Simulation summary

compound, space group, case, functional, remark, result, measured
Au3Ag2, No. 139, "neutral silver-on-gold antisite (next to 8 Ag and 4 Au), 25-atom cell", HSE06, -, DOS within ~0.4 eV of EF 0.214 states/eV per atom, -
A15 V3Sn, -, "gold replacing tin, 1 in 8", r2SCAN, -, DOS within ~0.4 eV of EF 1.213 states/eV per atom, -
SrPdSi3, No. 107, "germanium replacing silicon (5-fold site), 1 in 27", r²SCAN+SOC, -, DOS within ~0.4 eV of EF 0.312 states/eV per atom, -
Nb5Se2, No. 139, "two-dimensional (2D) nanosheet, 1 layer", rVV10, -, energy of cleavage 0.58 J/m2, -
Y2Pt2Sn, No. 127, -, MACE-MPA-0 (machine-learned potential), -, lowest zone-centre optic mode frequency (negative when imaginary) 43.26 cm^-1, -
Nb6FeSn2, P31m, "Cd substituting for Sn, 1 in 6", r2SCAN, -, length of lattice vector a 7.469 angstrom; c-axis length 3.381 angstrom; average distance from the dopant site to its 9 nearest neighbors 2.887 angstrom; relative change in volume per atom -0.240 %, -
Al2O3, P63/mmc, "(10-10) surface, 5.2 Å film", PBEsol, -, E_surf 1.32 J/m2, Al2O3 (phase not stated): mean surface energy 0.905 J/m² (polycrystal)
KAg2VO4, I-42m, "(100) surface, 8.7 Å film", r²SCAN+D3(BJ)-ATM, -, ionisation energy 5.45 eV, -
ordered In0.875Al0.125Sb, No. 1, "neutral antimony-site vacancy (site 3 of 8), 32-atom cell, from the pure elements", r2SCAN, doubtful, formation energy E_f 2.34 eV, -
Ag3VTe4, No. 31, "molybdenum replacing vanadium, 1 in 4", r2SCAN, -, net spin magnetization integrated over the cell 1 μ_B; maximum spin magnetic moment on a single atom 1.161 μ_B, -
NaICl2, R-3m, "neutral Na vacancy, 28-atom cell", r2SCAN, -, "avg. 1NN radial relaxation around the defect (+ outward, − inward) 0.053 angstrom; displacement d_max of the most displaced host atom 0.060 angstrom", -
Ni4ZnAl3, P4/mmm, -, HSE06, -, DOS within ~0.4 eV of EF 0.320 states/eV per atom, -
Co3Ni2Cu3, No. 160, -, PBEsol, -, length of lattice vector a 2.463 angstrom; c-axis length 48.89 angstrom, -
ScGeO, No. 129, "(100) facet, 7.4 Å film", HSE06, doubtful: it includes the strain energy of another functional's geometry, E_surf 1.13 J/m2, -
In2CoNiSb2, -, "(11-20)-cut slab, about 9 Å thick ({110} on the underlying cubic axes)", HSE06, -, DOS within ~0.2 eV of EF 0.392 states/eV per atom, -
Ru3Te8, R-3, "neutral Ru interstitial, 33-atom cell, Ru-rich", HSE06, doubtful: it includes the strain energy of another functional's geometry, formation energy E_f -2.47 eV, -